PET-MAD-S 1.6 (machine-learned potential) gives InGaTlSb3 (Cc, #9) (remark: without LO-TO splitting) a highest Γ-point phonon frequency of 202 cm⁻¹.

WC gives TlLaTe2 (R3m, #160) (remark: doubtful: it includes the strain energy of another functional's geometry) a ΔHf of -1.1 eV atom⁻¹.